Simulation summary

1. interstitial nitrogen near the interface between amorphous SiO2 and the underlying amorphous InGaZnO4, 1.8 Å into the amorphous InGaZnO4 from interface 2, bonded to 1 Ga + 2 O at charge +3, bonded to 1 In + 1 O + 1 Si + 1 Zn at charge -1, Fermi level at the VBM of amorphous InGaZnO4, against N2 molecules: HISS (remark: one site in one model; not checked against measurements) formation energy of the +1 charge state 0.79 eV, formation energy of the 0 charge state 3.16 eV
2. an O vacancy near the interface of Hf0.5Zr0.5O2/SiO2 on Si(001), 1.1 Å into the amorphous Hf0.5Zr0.5O2 from interface 2, the first interface of SiO2 with Hf0.5Zr0.5O2, at a site bonded to 1 Hf + 2 Zr, Fermi level at the VBM of Si, against O2 molecules: DFT (r2SCAN) (remark: one site in one model; not checked against measurements) formation energy of the +1 charge state 6.11 eV, formation energy of the 0 charge state 6.79 eV